Q: What does DFT (r2SCAN) give for CuMnZr₃As₄ in P6₃mc?
A: The shear modulus G is 54 GPa and the Young's modulus (Y) is 140 GPa.

Q: What does DFT (r2SCAN) give for Mn₃B₄ in Immm?
A: The shear modulus G is 183 GPa and the Young's modulus (Y) is 439 GPa.

Task: estimate the r2SCAN+rVV10 result for CrK₂Se₃ in C2/c.
Answer: shear modulus G 10 GPa and Young's modulus (Y) 28 GPa

Task: estimate the DFT (r2SCAN) result for Mg₃SiO₄F₂ in Pnma.
Answer: shear modulus G 73 GPa and Young's modulus (Y) 183 GPa

Task: estimate the DFT (PBEsol) result for rhenium dinitride in P2₁/c.
Answer: shear modulus G 265 GPa and Young's modulus (Y) 655 GPa

Q: What does DFT (LDA) give for Bi₁₂Rh₃Fe in R-3?
A: The shear modulus G is 35 GPa and the Young's modulus (Y) is 92 GPa.

Task: estimate the DFT (r2SCAN) result for LiCuMn3Te4 in Pna21.
Answer: shear modulus G 17 GPa and Young's modulus (Y) 44 GPa

Task: estimate the DFT (r2SCAN) result for lanthanum oxide in Pnma.
Answer: shear modulus G 45 GPa and Young's modulus (Y) 117 GPa

Q: What does DFT (r2SCAN) give for Ni₂Mn₃Y in P6/mmm?
A: The shear modulus G is 61 GPa and the Young's modulus (Y) is 152 GPa.

Task: estimate the r2SCAN+rVV10 result for Ca₃GeS in Cmcm.
Answer: shear modulus G 24 GPa and Young's modulus (Y) 62 GPa

Task: estimate the r2SCAN+U result for Cu5Co13O24 in Cm.
Answer: shear modulus G 88 GPa and Young's modulus (Y) 231 GPa

Q: What does DFT (r2SCAN) give for Ta₂Ti₃N₄ in C2?
A: The shear modulus G is 130.3 GPa and the Young's modulus (Y) is 340 GPa.

Q: What does DFT (r2SCAN) give for Sn₁₃Co₄Na₃ in Pm-3n?
A: The shear modulus G is 25 GPa and the Young's modulus (Y) is 66 GPa.

Task: estimate the DFT (r2SCAN) result for Fe₈Nb₃Hf in P3m1.
Answer: shear modulus G 93 GPa and Young's modulus (Y) 235 GPa

Q: What does r2SCAN+rVV10 give for Mn₃ZnTe₄ in P4/nmm?
A: The shear modulus G is 14 GPa and the Young's modulus (Y) is 34 GPa.

Task: estimate the DFT (r2SCAN) result for D022 titanium trialuminide.
Answer: shear modulus G 97.5 GPa and Young's modulus (Y) 228 GPa
Measurements on it find a shear modulus of 93 GPa (tI8, polycrystal, average of single-crystal constants) and a Young's modulus of 215 GPa.

Task: estimate the DFT (r2SCAN) result for Sn₂GaFe₆Ta₃ in Immm.
Answer: shear modulus G 98 GPa and Young's modulus (Y) 244 GPa

Q: What does DFT (PBEsol) give for ZnPt₄Pd₆Co₄ in I4/mmm?
A: The shear modulus G is 88 GPa and the Young's modulus (Y) is 235 GPa.

Q: What does DFT (r2SCAN) give for YVSi in P4/nmm?
A: The shear modulus G is 59 GPa and the Young's modulus (Y) is 149 GPa.

Task: estimate the DFT (r2SCAN) result for strontium diazenide in I4/mmm.
Answer: shear modulus G 38 GPa and Young's modulus (Y) 97 GPa

Task: estimate the r2SCAN+U result for vanadium oxyhydroxide in Pc.
Answer: shear modulus G 95 GPa and Young's modulus (Y) 237 GPa

Q: What does r2SCAN+U give for NiTcO3 in R3c?
A: The shear modulus G is 96 GPa and the Young's modulus (Y) is 252 GPa.

Task: estimate the DFT (r2SCAN) result for Mn₂BaP₂ in I4/mmm.
Answer: shear modulus G 36 GPa and Young's modulus (Y) 89 GPa

Task: estimate the r2SCAN+U result for LiAlV2O4 in P2/m.
Answer: shear modulus G 126 GPa and Young's modulus (Y) 305 GPa